Computed values

formula, symmetry, system, functional, remark, result
Cd₃S₄Zn, "P4̄3m, cubic", -, r2SCAN, -, calculated density 4.611 g/cm3; average nearest-neighbour interatomic distance 2.427 Å; lattice constant a 5.761 Å; ⟨d⟩ from the Cd site to its 4 NNs 2.544 Å
C₄H₆Cl₁₀Sn₄, "P1̄, triclinic", -, rVV10, -, "calculated direct gap E_g,dir 2.401 eV"
CoCu₄Pt₅, "P4/mmm, tetragonal", -, HSE06, -, calculated E_gap 0.00 eV
In2AgSb, Amm2, -, HSE06, doubtful: it includes the strain energy of another functional's geometry, enthalpy of formation 0.05 eV per atom
Al₂InPtSb₂Sr₃, "Amm2, orthorhombic", -, PET-OMAD-S (machine-learned potential), without LO-TO splitting, top zone-centre optical mode 289 cm⁻¹
Mg₄NiO₅, "C2/m, monoclinic", "spiral magnetic structure, 120° turn angle", PBEsol, -, largest single-site spin moment (m_max) 1.524 μ_B; ΔE with respect to the FM-start solution 9.568 meV per Ni atom
Ag₃Bi₄La₃, "I4̄3d, cubic", -, LDA, -, calculated E_gap 0.49 eV
Br₆GeK₂, "I4/m, tetragonal", -, PBEsol, -, volume per atom 30.1 Å³ per atom